Simulation summary

NiPt₂Te₂ in R-3m
functional: DFT-r2SCAN
magnetic moment: 0.00 μB/atom

C₁₉Sc₁₂V₈ in R3m
functional: DFT-r2SCAN
remark: the magnetic order is undecided
magnetic moment: 0.02 μB/atom

SrLaAlHfO6 in R3
functional: DFT-r2SCAN
magnetic moment: 0.00 μB/atom

NaGe in I41/a
functional: DFT-r2SCAN
magnetic moment: 0.00 μB/atom

AsAuNa₂ in Cmcm
functional: r2SCAN+rVV10
magnetic moment: 0.00 μB/atom

Ba₁₂MoP₁₂SbSn₂ in P1
functional: r2SCAN+rVV10
magnetic moment: 0.00 μB/atom

NbO₄Tl in P2₁2₁2
functional: DFT-r2SCAN
magnetic moment: 0.00 μB/atom

AsGaInSb in Pna2₁
functional: DFT-HSE06
magnetic moment: 0.00 μB/atom